DFT results

LAK on r²SCAN geometries run on a-InGaZnO4 obtained at a quenching rate of 270 K ps⁻¹, Zn atom (bonded to 4 O; 3.94 Å from the defect) at an O vacancy (charge 0; the missing O was bonded to 2 In and 1 Zn; nearest metals Zn at 1.7 Å, In at 1.9 Å, In at 2.4 Å, Zn at 2.9 Å and Zn at 3.1 Å) (remark: such values missed their lab check; a learned potential made the glass) finished: C_Q(⁶⁷Zn) = -14.8 MHz